According to DFT (PBEsol), the band of the C-C stretch of CH bonded to two C and Hf (mixed with the skeletal bend at Hf bonded to five C, two N and O; the lower in wavenumber of 2 such; one mode per cell) at the reacting site before the step O-H* + O-Hf(C5H5)(NMe2)2* → (O)2Hf(C5H5)(NMe2)* + HNMe2 (earlier: HfCp(NMe2)3 binds at O-H and loses NMe2 as HNMe2) on OH-terminated amorphous SiO2 (4.1 OH nm⁻²) (1.5 nm² supercell) (remark: not checked against measurements; one small patch, and a learned potential made the glass; rough, from few k-points) has a per-cell infrared absorption intensity summed over x and y in the surface plane of 0.1 km/mol. According to rev-vdW-DF2, the band of the Si-H stretch of SiH2 bonded to two Si (the lower in wavenumber of 2 such; one mode per cell) at the reacting site before the step Cl* + H* → HCl(g) (with both atoms from the first of two neighbouring top atoms that aren't dimerised (SiH-Cl and SiH-H); each site atom also has an outer H) on otherwise H-terminated Si(001)-2×1 (2.4 nm² supercell) (remark: not checked against measurements) has an IR band intensity per simulation cell (electric field along the surface normal) of 2.9 km/mol. At the r2SCAN+rVV10 level, the band of the twist of CH2 bonded to C and N (mixed with the wag of CH2 bonded to C and N; the higher in wavenumber of 2 such; 3 modes per cell) at the reacting site after the step Hf(NEtMe)4 → Hf(NEtMe)3* + NEtMe* on pristine (0001) face of beta-Si3N4 (1.5 nm² supercell) (remark: not checked against measurements; the product may have lower forms) shows an IR band intensity per simulation cell (electric field along the surface normal) of 1.1 km/mol.